When a Fe atom occupying a Mo lattice site (FeMo) in tetragonal Nb3Mo2 (I4/mmm, #139) (1 in 10) is calculated with r2SCAN-L, the D(E) averaged from about 0.4 eV below to about 0.4 eV above E_F is 0.743 states/eV per atom.